crystal & space group & case & method & E$_{vac}$ − E$_{F}$ [eV] \\
\hline
Rh$_{4}$PtGa$_{5}$(101) & P4/mmm, no. 123 & 8.6 Å thick film & optB88-vdW & 4.15 \\